Calculated properties

With DFT (PBEsol), we obtain for the (001) surface of B20 PtGa (5.0 Å film) a work function Φ of 4.88 eV. Calculations on the (100) surface of tungsten molybdenum nitride WMoN$_2$ (space group Imm2, No. 44) (5.7 Å film) with PET-OMAD-S (machine-learned potential) yield a surface energy γ of 1.91 J m-2. Calculations on As substituting for Si (next to 2 Ge, 3 Si, 2 V and 3 W) in VW2Ge3Si3 (space group Cm) (1 in 9) with DFT (PBEsol) yield an a-axis lattice constant of 12.57 Å, a unit-cell parameter b of 3.241 Å, a c-axis lattice parameter of 7.992 Å, an average nearest-neighbor distance at the 10-coordinate dopant site of 2.659 Å and a volume change per atom of 0.642 %. Calculations on a 2D form of PbF$_4$ (lead(IV) fluoride) (space group I4/mmm, No. 139) (3 layers) with r2SCAN+rVV10 yield an average electron effective mass of 0.75 m₀. Calculations on the (100) surface of Cd$_2$SSe (space group Pmn2$_1$, No. 31) (6.2 Å film) with PET-OMAD-S (machine-learned potential) yield a surface energy γ of 0.36 J m-2. With HSE06@PBE, we obtain for the (110) surface of MgZnO2 (space group P4/mmm) (4.2 Å film) an EA of 3.00 eV. Calculations on the (11-20) surface of Cd-Zn compound CdZn (space group P-6m2, No. 187) (10.2 Å film) with DFT (PBE) yield a mean nearest-neighbor separation of 2.789 Å, a separation of the film's two opposite outermost atomic planes of 9.589 Å and a minimum interatomic distance of 2.672 Å. Calculations on the (010) surface of hafnium titanium silicide HfTiSi$_2$ (space group P2$_1$/m, No. 11) (3.7 Å film) with DFT (PBEsol) yield a work function Φ of 4.03 eV. Calculations on substitutional cadmium on the copper site (Cd$_\text{Cu}$) in copper zinc oxide Cu$_2$ZnO$_4$ (space group Fddd, No. 70) (1 in 8) with PET-MAD-S 1.6 (machine-learned potential) yield a substitution energy E$_{sub}$ of 0.26 eV. Calculations on a sheet of PtS2 (space group P-3m1) (2 layers) with HSEsol yield an EA of 4.68 eV. Calculations on ZnHg3Te4 (space group P-43m) with PBEsol+D3(BJ)-ATM yield a V/N of 31.7 A^3/atom. Calculations on a 2D form of CrOCl (chromium(III) oxide chloride) (space group Pmmn, No. 59) (1 layer) with rev-vdW-DF2 yield an energy of cleavage of 0.22 J m-2.